DFT results

At the DFT (PBEsol) level, the neutral point defect Nᵢ in Ca₄Mg [Cc, no. 9] (30-atom cell) shows an electronic density of states near the Fermi level (within about 0.4 eV) of 1.087 states/eV per atom.
At the SCAN+rVV10 level, a (010) film of CaPb2Te3 (about 10 Å thick, with Sr for the outermost Ca) shows a calculated bandgap of 1.1 eV.
At the PET-OMat-S (machine-learned potential) level, a neutral Ga vacancy (site 1 of 2) in InGa2P3 [C2] (36-atom cell, from the pure elements) shows a formation enthalpy of 4.2 eV.
According to hybrid DFT (HSE06), Ba3Mg2Al7 [C2/m] has an electronic density of states near the Fermi level (within about 0.4 eV) of 0.377 states/eV per atom.
At the hybrid DFT (HSE06) level, Zn substituting for In in Ni3InSnS2 [R-3m] (1 in 4) shows an electronic density of states near the Fermi level (within about 0.4 eV) of 0.288 states/eV per atom.
At the hybrid DFT (HSE06) level, BaSr₃IrS₆ [R3̄c, no. 167] shows a calculated bandgap of 0.0 eV.
According to hybrid DFT (HSE06), the point defect Cd_Ag in Y₂RuAgC [P4/mmm, no. 123] (1 in 6) has an electronic density of states near the Fermi level (within about 0.4 eV) of 0.360 states/eV per atom.
According to DFT (r2SCAN), the point defect C_O (site 3 of 3) in double perovskite MgLa₂TiO₆ (1 in 24) has a unit-cell parameter a of 5.593 Å, a unit-cell edge length b of 5.623 Å, a cell length c of 9.685 Å, an average distance from the impurity site to the 2 nearest atoms of 2.131 Å and a relative variation of the volume per atom of 1.333 %.